{"formula": "orthorhombic strontium dioxide", "sg": "No. 63", "xc": "TPSS", "theoretical band-gap energy [eV]": 3.00}
{"formula": "monoclinic MgLiNaGeO4", "sg": "No. 12", "case": "2/2 SL", "xc": "SevenNet-0 (machine-learned potential)", "formation energy [eV atom⁻¹]": -2.05}
{"formula": "tetragonal SnZrSrBaO6", "sg": "No. 99", "case": "1/1 SL", "xc": "PBEsol", "V/N [Å^3/atom]": 14.1}
{"formula": "molybdenum(IV) telluride", "case": "two-dimensional (2D) nanosheet", "xc": "HSE06@PBE", "remark": "doubtful: the step to a band edge, which was taken from another method's bands, may not hold here", "ionization potential (IP) [eV]": 4.95}
{"formula": "monoclinic PdNiGe2", "sg": "No. 11", "case": "1/1 SL", "xc": "r²SCAN", "DOS near EF (about ±0.4 eV) [states/eV per atom]": 0.317}
{"formula": "CdCl2", "case": "sheet, two layers, turned 180°, Cl over Cl", "xc": "r2SCAN+rVV10", "E_vac − E_CBM [eV]": 3.93}
{"formula": "tetragonal SrSe2", "sg": "No. 139", "xc": "GLLB-SC", "effective mass of electrons [m_e]": 0.51}
{"formula": "Cr2Se2Te", "case": "sheet", "xc": "LDA+U", "largest local spin magnetic moment μ_spin [Bohr magnetons]": 3.248}
{"formula": "rock-salt strontium monosulfide", "sg": "No. 225", "xc": "AM05", "effective mass of electrons [m_e]": 0.41}
{"formula": "orthorhombic WGeSi", "sg": "No. 63", "xc": "PBEsol", "DOS near EF (about ±0.4 eV) [states/eV per atom]": 0.189}
{"formula": "trigonal gadolinium scandium oxide", "sg": "No. 164", "case": "2/2 SL", "xc": "MACE-MPA-0 (machine-learned potential)", "elastic stiffness coefficient c44 [GPa]": 84.34}
{"formula": "monoclinic tantalum diarsenide", "sg": "No. 12", "xc": "PBE", "average distance from As to its 6 nearest neighbors [angstrom]": 2.747}
{"formula": "gallium monoselenide", "case": "two-dimensional (2D) nanosheet, two monolayers stacked with a 180° twist, selenium over hollow sites", "xc": "HSE06", "theoretical direct band gap [eV]": 2.351}
{"formula": "orthorhombic PtSi", "sg": "Pnma", "xc": "r²SCAN", "DOS near EF (about ±0.4 eV) [states/eV per atom]": 0.219}
{"formula": "monoclinic Sn4TeSeS6", "sg": "No. 5", "case": "1/1 SL", "xc": "GLLB-SC", "effective mass of electrons [m_e]": 0.39}
{"formula": "titanium disulphide", "case": "two-dimensional (2D) nanosheet, bilayer, parallel stacking, S over Ti", "xc": "vdW-DF2", "ionization potential (IP) [eV]": 6.15}
{"formula": "BiAsSe2Te", "case": "two-dimensional (2D) nanosheet, bilayer, 180° twist, Te on top of Se", "xc": "PBE+D3(BJ)", "remark": "doubtful", "ionization potential (IP) [eV]": 5.62}
{"formula": "Zr2Sn2S4SeTe3", "sg": "Pm", "case": "2 + 2 superlattice", "xc": "SevenNet-0 (machine-learned potential)", "formation energy [eV atom⁻¹]": -0.77}
{"formula": "TaNbCN", "sg": "Pmm2", "case": "3 + 3 superlattice", "xc": "PBE", "theoretical band-gap energy [eV]": 0.00}
{"formula": "WS2", "sg": "P63/mmc", "xc": "PBE+D3(BJ)", "effective mass of electrons [m_e]": 0.50}
{"formula": "tetragonal BiCuNiMn2Sb", "sg": "No. 115", "case": "2/2 SL", "xc": "PBE", "magnetization M [μB/atom]": 1.46}
{"formula": "gallium monotelluride", "case": "two-dimensional (2D) nanosheet", "xc": "PBE0@PBE", "theoretical direct band gap [eV]": 3.327}
{"formula": "tetragonal Cr2TiZrN4", "sg": "No. 123", "case": "1/1 SL", "xc": "PBE", "formation energy [eV atom⁻¹]": -1.04}
{"formula": "tetragonal Cu2NiCo", "sg": "No. 99", "xc": "PBE", "formation energy [eV atom⁻¹]": 0.05}